r²SCAN ΔSCF on r²SCAN+rVV10 geometries run on clean (111) surface of aluminum, surface Al atom (bonded to 6 Al, and to N of the adsorbate; 0.6 Å above the adsorbate-free surface's top heavy atom; one of 2 alike) beside intact adsorbed Sn(NMe2)4, coverage = 0.91/nm2 (remark: its lab check passed, but had no case like this; partly dissociated, with a bond stretched by over 18%; at best metastable, as a reacted form is lower) finished: core-level Al 2p3/2 binding energy (from the Fermi level, calibrated to one measured line) = 72.79 eV, core-level Al 2p3/2 binding-energy shift (relative to the substrate's own line) = 0.14 eV, initial-state part of the Al 2p3/2 shift (relative to the substrate's own line) = 0.08 eV, final-state (screening) part of the Al 2p3/2 shift (relative to the substrate's own line) = 0.06 eV
r²SCAN ΔSCF on r²SCAN+rVV10 geometries run on Al2O3(0001) (α phase, clean surface), surface Al atom (bonded to 3 O, and to Se of the adsorbate; 0.3 Å above the adsorbate-free surface's top heavy atom) beside intact adsorbed H2Se, coverage = 0.73/nm2 (remark: its lab check passed, but had no case like this; its calibration, in a metal, may not carry over; at best metastable, as a reacted form is lower) finished: core-level Al 2p3/2 binding energy (from the vacuum level of the adsorbate-free surface, calibrated to one measured line) = 78.53 eV
PBEsol ΔSCF on r²SCAN+rVV10 geometries run on surface-hydroxylated m-ZrO2(-111) (4.5 OH_br/nm²), Al atom (bonded to 2 C and Cl, and to 2 O of the surface) of intact adsorbed AlMe2Cl, coverage = 0.75/nm2 (remark: its lab check passed, but had no case like this; partly dissociated, with a bond stretched by over 18%; its calibration, in a metal, may not carry over; a bond of the surface opens) finished: core-level Al 2p3/2 binding energy (from the vacuum level of the adsorbate-free surface, calibrated to one measured line) = 77.61 eV
PBEsol ΔSCF on r²SCAN+rVV10 geometries run on bare Si(111), with adatoms and rest atoms (2×2), Al atom (in CH3AlCl; bonded to C and Cl, and to 2 Si of the surface) of reacted AlMe2Cl (split into CH3AlCl (on Si) and CH3 (on Si)), coverage 0.65 per nm² (remark: its lab check passed, but had no case like this; the real surface's full reconstruction is left out; its calibration, in a metal, may not carry over; other products may be lower) finished: core-level Al 2p3/2 binding energy (from the vacuum level of the adsorbate-free surface, calibrated to one measured line) = 78.16 eV